We ran TASK on the (001) scheelite CeNbO4 surface (slab thickness = 5.6 Å) and found that its IP is 3.1 eV. We ran r2SCAN meta-GGA on the (100) β-BH4K surface (slab thickness = 4.6 Å) and found that its IP is 7.0 eV. When the (001) pyroxene-type BiGaO3 surface (slab thickness = 9.9 Å) is calculated with HISS, the IP is 5.6 eV. When the (010) Cd2Cs2OSe2 surface [C2/m] (slab thickness = 6.5 Å) is calculated with r2SCAN+D4, the IP is 4.5 eV. We ran TASK on a two-dimensional crystal of S3Sc2 and found that its IP is 7.6 eV. When the (100) La2Mg2NSb2 surface [I4/mmm] (slab thickness = 9.1 Å) is calculated with r2SCAN+SOC, the IP is 3.4 eV. We ran DFT (PBEsol) on N at the S position (next to 2 Mo and 1 W) in a sheet of MoS2Se2W (1/12 substitution) (remark: doubtful) and found that its IP is 4.9 eV. When a two-dimensional crystal of Ca2In2S5 [P-3m1] (1L) is calculated with DFT-LDA, the IP is 5.7 eV.